| formula | system | method | result |
|---|---|---|---|
| gas-phase protolysis Mo(N(CH3)2)4 + CH3CH(CH3)OH → Mo(CH3CH(CH3)O)(N(CH3)2)3 + HN(CH3)2 | - | ωB97X-D3(BJ) | r(Mo–N) of the reacting bond in the first reactant 1.93 angstrom; first-reactant Mayer bond order for the Mo–N bond that undergoes reaction 0.96; Hirshfeld partial charge on the Mo atom of the first reactant 0.64 e; reacting H-O bond distance in reactant 2 0.96 angstrom; Mayer bond order in reactant 2 of the H–O bond involved in the reaction 0.98 |
| gas-phase reaction Mo(N(CH3)2)4 + cyclo[NHSiH2NHSiH2] → Mo(cyclo[NSiH2NHSiH2])(N(CH3)2)3 + HN(CH3)2 | second reactant: a molecular model of a silazane ring of two Si; surface modeled: silicon nitride | ωB97X-D3(BJ) | r(Mo–N) of the reacting bond in the first reactant 1.93 angstrom; first-reactant Mayer bond order for the Mo–N bond that undergoes reaction 0.96; Hirshfeld partial charge on the Mo atom of the first reactant 0.64 e |